DFT results

The band of the bend of OH bonded to Si (mixed with the Si-O stretch of OH bonded to Si; motion of the slab's own bonds; the 3rd highest in wavenumber of 3 such; 2 modes per cell) at the reacting site before the step O-H* + SiMe3(NC4H8) → O-SiMe2(NC4H8)* + CH4 on a-SiO2 (4.1 OH/nm²) (1.5 nm² per periodic cell) was studied in GGA-PBEsol (remark: such values missed their lab check in r2SCAN+rVV10; one small patch, and a learned potential made the glass), where its harmonic vibrational frequency (intensity-weighted average) equals 843 1/cm.